With hybrid DFT (HSE06), we obtain for Sr3Mg3N2Sb2 (space group Fmmm) (remark: doubtful: the cell and its end members may not have kept one structure) a formation energy referenced to the Pm-3m phases of Sr3NSb and Mg3NSb of 83.76 meV atom⁻¹.
With DFT-LDA, we obtain for SrMg2NSb (space group P4/mmm) (remark: doubtful: the cell and its end members may not have kept one structure) a formation energy referenced to the Pm-3m phases of Sr3NSb and Mg3NSb of 92.22 meV atom⁻¹.